{"formula": "B1 LiF(100)/rhombohedral RbPrSe2(10-11)", "xc": "r2SCAN+rVV10 with HSE06 band edges", "remark": "4f levels left out", "valence band discontinuity ΔEv (positive if higher in LiF) [eV]": -4.21, "conduction band discontinuity ΔEc (positive if higher in LiF) [eV]": 5.12}
{"formula": "P4mm BaTiO3(100) on Fd-3m ZnGa2O4(100)", "xc": "r2SCAN+rVV10 with HSE06 band edges", "valence band discontinuity ΔEv (positive if higher in BaTiO3) [eV]": 1.86, "conduction band discontinuity ΔEc (positive if higher in BaTiO3) [eV]": 0.728}
{"formula": "cubic NaCl(110)/zircon-type HfSiO4(101)", "xc": "r2SCAN+rVV10 with HSE06 band edges", "valence band discontinuity ΔEv (positive if higher in NaCl) [eV]": -0.0311, "conduction band discontinuity ΔEc (positive if higher in NaCl) [eV]": -0.636}
{"formula": "t-HfO2(101)/cubic Rb2TeCl6(111)", "xc": "r2SCAN+rVV10 with HSE06 band edges", "valence band discontinuity ΔEv (positive if higher in HfO2) [eV]": -0.328, "conduction band discontinuity ΔEc (positive if higher in HfO2) [eV]": 2.90}
{"formula": "α-GaF3(01-12)/rhombohedral Ga2O3(01-12)", "xc": "r2SCAN+rVV10 with HSE06 band edges", "valence band discontinuity ΔEv (positive if higher in GaF3) [eV]": -2.10, "conduction band discontinuity ΔEc (positive if higher in GaF3) [eV]": 1.03}
{"formula": "cubic NaBr(100)/L-Mg2NF(001)", "xc": "r2SCAN+rVV10 with HSE06 band edges", "valence band discontinuity ΔEv (positive if higher in NaBr) [eV]": -1.89, "conduction band discontinuity ΔEc (positive if higher in NaBr) [eV]": -0.229}
{"formula": "cubic SrO(100)/rhombohedral CsICl2(12-32)", "xc": "r2SCAN+rVV10 with HSE06 band edges", "valence band discontinuity ΔEv (positive if higher in SrO) [eV]": 1.71, "conduction band discontinuity ΔEc (positive if higher in SrO) [eV]": 3.28}
{"formula": "Fm-3m NaBr(110) on P63mc CdS(11-20), fit 2", "xc": "r2SCAN+rVV10 with HSE06 band edges", "valence band discontinuity ΔEv (positive if higher in NaBr) [eV]": -1.17, "conduction band discontinuity ΔEc (positive if higher in NaBr) [eV]": 1.98}
{"formula": "cubic KCl(100)/defect chalcopyrite ZnIn2Te4(001), lattice match 2", "xc": "r2SCAN+rVV10 with HSE06 band edges", "valence band discontinuity ΔEv (positive if higher in KCl) [eV]": -3.70, "conduction band discontinuity ΔEc (positive if higher in KCl) [eV]": 1.45}
{"formula": "P63/mmc InSe(0001) on Pbam Pb3O4(110)", "xc": "r2SCAN+rVV10 with HSE06 band edges", "valence band discontinuity ΔEv (positive if higher in InSe) [eV]": -0.0307, "conduction band discontinuity ΔEc (positive if higher in InSe) [eV]": -0.651}
{"formula": "trigonal MgCl2(0001)/orthorhombic MgSiN2(100)", "xc": "r2SCAN+rVV10 with HSE06 band edges", "valence band discontinuity ΔEv (positive if higher in MgCl2) [eV]": -1.75, "conduction band discontinuity ΔEc (positive if higher in MgCl2) [eV]": -0.341}
{"formula": "hexagonal AlN(10-10)/NaCl-type TbN(100)", "xc": "r2SCAN+rVV10 with HSE06 band edges", "remark": "4f levels left out", "valence band discontinuity ΔEv (positive if higher in AlN) [eV]": -1.43, "conduction band discontinuity ΔEc (positive if higher in AlN) [eV]": 3.48}
{"formula": "R-3m KLuS2(10-14) on Pmn21 Cu2ZnSiS4(010)", "xc": "r2SCAN+rVV10 with HSE06 band edges", "valence band discontinuity ΔEv (positive if higher in KLuS2) [eV]": 0.0295, "conduction band discontinuity ΔEc (positive if higher in KLuS2) [eV]": 0.612}
{"formula": "cubic NaCl(100)/cubic CdSe(100)", "xc": "r2SCAN+rVV10 with HSE06 band edges", "valence band discontinuity ΔEv (positive if higher in NaCl) [eV]": -2.26, "conduction band discontinuity ΔEc (positive if higher in NaCl) [eV]": 3.04}
{"formula": "P42/mnm MgF2(100) on P63mc BeO(11-20)", "xc": "r2SCAN+rVV10 with HSE06 band edges", "valence band discontinuity ΔEv (positive if higher in MgF2) [eV]": -2.56, "conduction band discontinuity ΔEc (positive if higher in MgF2) [eV]": -2.53}
{"formula": "cubic NaBr(100)/NaCl-type LiI(100), lattice match 2", "xc": "r2SCAN+rVV10 with HSE06 band edges", "valence band discontinuity ΔEv (positive if higher in NaBr) [eV]": -1.13, "conduction band discontinuity ΔEc (positive if higher in NaBr) [eV]": -0.759}
{"formula": "Pnma SrSnO3(010) on C2/c Li3TaO4(001)", "xc": "r2SCAN+rVV10 with HSE06 band edges", "valence band discontinuity ΔEv (positive if higher in SrSnO3) [eV]": 0.349, "conduction band discontinuity ΔEc (positive if higher in SrSnO3) [eV]": -2.23}
{"formula": "Pnma NdScO3(100) on F-43m CdTe(110)", "xc": "r2SCAN+rVV10 with HSE06 band edges", "remark": "4f levels left out", "valence band discontinuity ΔEv (positive if higher in NdScO3) [eV]": -2.29, "conduction band discontinuity ΔEc (positive if higher in NdScO3) [eV]": 2.54}
{"formula": "cubic CaSe(100)/cubic BaSe(100)", "xc": "r2SCAN+rVV10 with HSE06 band edges", "valence band discontinuity ΔEv (positive if higher in CaSe) [eV]": -0.0432, "conduction band discontinuity ΔEc (positive if higher in CaSe) [eV]": 0.136}
{"formula": "cubic LiCl(100)/anti-K2NiF4-type Ca4P2O(001)", "xc": "r2SCAN+rVV10 with HSE06 band edges", "valence band discontinuity ΔEv (positive if higher in LiCl) [eV]": -3.47, "conduction band discontinuity ΔEc (positive if higher in LiCl) [eV]": 2.39}
{"formula": "cubic RbCl(110)/rhombohedral RbTmO2(0001)", "xc": "r2SCAN+rVV10 with HSE06 band edges", "remark": "4f levels left out", "valence band discontinuity ΔEv (positive if higher in RbCl) [eV]": -4.54, "conduction band discontinuity ΔEc (positive if higher in RbCl) [eV]": -3.36}
{"formula": "tetragonal MgF2(100)/B1 KF(100)", "xc": "r2SCAN+rVV10 with HSE06 band edges", "valence band discontinuity ΔEv (positive if higher in MgF2) [eV]": -0.981, "conduction band discontinuity ΔEc (positive if higher in MgF2) [eV]": 0.251}
{"formula": "Fd-3m Ge(111) on P-3m1 CaMg2N2(0001)", "xc": "r2SCAN+rVV10 with HSE06 band edges", "valence band discontinuity ΔEv (positive if higher in Ge) [eV]": 1.13, "conduction band discontinuity ΔEc (positive if higher in Ge) [eV]": -1.51}
{"formula": "Pna21 MgGeN2(010) on P63mc ZnO(11-20)", "xc": "r2SCAN+rVV10 with HSE06 band edges", "valence band discontinuity ΔEv (positive if higher in MgGeN2) [eV]": 0.206, "conduction band discontinuity ΔEc (positive if higher in MgGeN2) [eV]": 1.85}